- tetragonal AuNi$_{2}$Pt$_{3}$ (space group #123): AM05 volume 14 Å³ per atom
- orthorhombic manganese metasilicate (MnSiO$_{3}$) (space group #51): rVV10 (remark: not the ground state) bulk modulus 63 GPa [lab value: MnSiO3 (clinopyroxene P21/c): bulk modulus 102 GPa]
- ScTi2N3 (space group P-3m1): r²SCAN+SOC energy of formation -2.0 eV per atom
- orthorhombic ordered Mg$_{0.5}$Zn$_{0.5}$Te (space group #31): DFT (PBEsol) calculated band gap 1.7 eV
- cubic MoRhV$_{2}$ (space group #225): r²SCAN+SOC (remark: doubtful) mean Fermi velocity 2.594 10⁵ m/s
- triclinic ClLuMoO$_{4}$ (space group #2): B3LYP lowest optical phonon at the zone centre (negative if imaginary) 67.48 cm⁻¹
- rhombohedral AlAsPTl (space group #160), at the lattice parameters of InAlPAs: HSE06 hybrid DFT calculated smallest direct gap 0.879 eV
- MnAl (space group Pm-3m), -0.8% biaxial strain in the (110) plane: r2SCAN meta-GGA density of states within about 0.2 eV of the Fermi level 0.512 states/eV per atom, mean Fermi velocity 5.512 10⁵ m/s, spin polarisation near the Fermi level -40.66 %, largest spin moment on one atom 3.379 μB, mean in-plane stress, positive in tension -2.007 GPa [lab value: unstrained MnAl (τ, P4/mmm): ordered moment 1.94 μB (for Mn)]
- tetragonal indium(III) phosphate (InPO$_{4}$) (space group #82): SevenNet-0+D3(BJ) (machine-learned potential) shear modulus (Hill average) 9.60 GPa, Young's modulus (Hill average) 24.37 GPa, energy relative to the I41/amd structure 105.1 meV/atom, Poisson's ratio (Hill average) 0.270, longitudinal speed of sound in a polycrystal 3.007 km/s, transverse speed of sound in a polycrystal 1.689 km/s
- trigonal S$_{3}$Se$_{3}$TiV$_{2}$ (space group #156): rVV10 volume 20 Å³ per atom
- cubic BaKNaSn (space group #216): r2SCAN meta-GGA mean electron mass 0.35 electron masses
- tetragonal BaCaPtSr$_{2}$ (space group #123): MACE-MPA-0 (machine-learned potential) energy of formation -0.4 eV per atom
- PtCu3 (space group Pm-3m), +1% uniaxial strain along [110]: WC density of states within about 0.2 eV of the Fermi level 0.480 states/eV per atom, mean Fermi velocity 5.591 10⁵ m/s
- tetragonal MgSSeZn (space group #115): WC calculated smallest direct gap 1.968 eV
- r-boron nitride, -2% uniaxial strain parallel to [11$\bar{2}$0]: rev-vdW-DF2 energy relative to the unstrained cell 9.705 meV/atom, uniaxial stress, positive in tension -17.55 GPa
- monoclinic AgKPRb (space group #11): N12 mean electron mass 0.40 electron masses
- orthorhombic ordered Sn$_{0.25}$Si$_{0.75}$ (space group #44), +0.8% uniaxial strain parallel to [001]: DFT (PBEsol) energy relative to the unstrained cell 0.561 meV/atom, uniaxial stress, positive in tension 0.974 GPa
- orthorhombic AuPdRhZr (space group #47): MACE-MPA-0 (machine-learned potential) bulk modulus 199 GPa
- half-Heusler BiErPd: DFT (PBEsol) density of states within about 0.2 eV of the Fermi level 2.849 states/eV per atom, mean Fermi velocity 0.715 10⁵ m/s, spin polarisation near the Fermi level -90.67 %, largest spin moment on one atom 2.598 μB
- cubic ordered ScAl$_{0.5}$In$_{0.5}$ (space group #225): r2SCAN meta-GGA density 4.620 g/cm³, mean distance to the nearest neighbour 3.002 Å, lattice constant a 6.932 Å, mean distance from the Al site to its 8 nearest neighbours 3.002 Å
- cubic CoGaPdTi (space group #216): DFT (PBEsol) net moment 0.1 μB per atom
- rhombohedral HfO$_{6}$Pb$_{2}$Ti (space group #146): DFT (PBEsol) volume 16 Å³ per atom
- trigonal Co$_{3}$Fe$_{2}$Ge (space group #164), -2% uniaxial strain parallel to [0001]: MS-PBEl net moment 1.8 μB per atom
- CaFeRuGe2 (space group I-4m2): PET-OMat-S (machine-learned potential) lowest optical phonon at the zone centre (negative if imaginary) 110.8 cm⁻¹